First-principles data

formula & space group & system & method & work function [eV] \\
\hline
NiFe$_5$(110) & Cmmm & - & r2SCAN+rVV10 & 3.89 \\
Y$_8$Si$_{11}$(11$\bar{2}$0) & P$\bar{6}$m2 & - & r²SCAN & 3.65 \\
Ni2ZrAl & Fm-3m & (110) surface, no spin & r²SCAN & 3.86 \\
Zn$_6$Ag$_{12}$Mg(5$\bar{3}$$\bar{2}$2) & R$\bar{3}$ & - & r²SCAN & 4.14 \\
NbAs2 & C2/m & (20-1) surface & r²SCAN & 4.99 \\
Ni$_2$PrP$_2$(101) & I4/mmm & non-spin-polarized & r²SCAN & 4.73 \\
La3Pt5 & P-62m & (10-10) surface & r²SCAN & 3.25 \\
WNaO$_3$(310) & Pm$\bar{3}$m & - & r²SCAN & 3.87 \\